DFT results

With r2SCAN, we obtain for a disordered solid solution of ZnS0.031O0.969 (space group F-43m) a mixing energy of 10.1 meV/atom, an interaction parameter of 0.680 eV per shared site, a density of 5.68 g/cm³ and a volume above Vegard's law of -0.2 %.
Calculations on a random alloy of Cu2CdGeTe2.5Se1.5 (space group I-42m) with r2SCAN+rVV10 yield a mixing energy of 13.4 meV/atom, an interaction parameter of 0.114 eV per shared site, a density of 5.97 g/cm³ and a volume above Vegard's law of 0.0 %.